crystal  symmetry  case  functional  remark  result
Zr8CO3  C2/m  interstitial N  PBEsol  -  binding energy of one added N atom 3.73 eV; volume that one added N atom takes up -0.7 Å³; change of the cell's net moment with one N atom added 0.00 μB
MnFe7  I4/mmm  interstitial N  r²SCAN  -  binding energy of one added N atom 0.73 eV; volume that one added N atom takes up 2.6 Å³; change of the cell's net moment with one N atom added -1.9 μB
ordered TiGe<sub>0.75</sub>Si<sub>0.25</sub>  P2<sub>1</sub>/m, monoclinic  N in an interstitial position (N<sub>i</sub>)  PBEsol  -  binding energy of one added N atom -0.04 eV; volume that one added N atom takes up 6.6 Å³; change of the cell's net moment with one N atom added 0.00 μB
YZr<sub>2</sub>N<sub>3</sub>  I4/mmm, tetragonal  N self-interstitial (N<sub>i</sub>)  r²SCAN  -  binding energy of one added N atom -1.56 eV; volume that one added N atom takes up 10.4 Å³; change of the cell's net moment with one N atom added 0.00 μB
V2GaC  P63/mmc  interstitial N  r²SCAN  -  binding energy of one added N atom -0.22 eV; volume that one added N atom takes up 6.2 Å³; change of the cell's net moment with one N atom added 0.00 μB
ScNiGa<sub>2</sub>  Cmcm, orthorhombic  N in an interstitial position (N<sub>i</sub>)  r²SCAN  -  binding energy of one added N atom -0.10 eV; volume that one added N atom takes up 8.9 Å³; change of the cell's net moment with one N atom added 0.00 μB
Ti<sub>3</sub>N<sub>2</sub>  R-3c, rhombohedral  N self-interstitial (N<sub>i</sub>)  r²SCAN  -  binding energy of one added N atom 2.87 eV; volume that one added N atom takes up 2.0 Å³; change of the cell's net moment with one N atom added 0.00 μB
Hf<sub>3</sub>Zn<sub>3</sub>N  Fd-3m, cubic  N self-interstitial (N<sub>i</sub>)  r²SCAN  -  binding energy of one added N atom 3.60 eV; volume that one added N atom takes up 2.8 Å³; change of the cell's net moment with one N atom added 2.39 μB
Ni3Si  Pm-3m  interstitial N  r²SCAN  -  binding energy of one added N atom -1.94 eV; volume that one added N atom takes up 14.4 Å³; change of the cell's net moment with one N atom added 0.00 μB
Ca<sub>2</sub>Zn<sub>6</sub>Si<sub>3</sub>  P-62m, hexagonal  N in an interstitial position (N<sub>i</sub>)  r²SCAN  -  binding energy of one added N atom -0.28 eV; volume that one added N atom takes up 13.2 Å³; change of the cell's net moment with one N atom added 0.00 μB
B1 cadmium oxide  -  N in an interstitial position (N<sub>i</sub>)  r²SCAN  -  binding energy of one added N atom -4.27 eV; volume that one added N atom takes up 15.5 Å³; change of the cell's net moment with one N atom added 1.44 μB
Ba<sub>2</sub>Fe<sub>6</sub>O<sub>11</sub>  Pnnm, orthorhombic  N in an interstitial position (N<sub>i</sub>)  r2SCAN+U  with one O atom pushed out of its site  binding energy of one added N atom -3.06 eV; volume that one added N atom takes up 7.0 Å³